Calculations on hexagonal MgN4Re2 (P63/mmc) with DFT-r2SCAN yield a formation energy per atom of -0.5 eV/atom.

With r2SCAN+rVV10, we obtain for tetragonal ordered Ge0.6Si0.4 (P41212) a formation energy per atom of 0.0 eV/atom.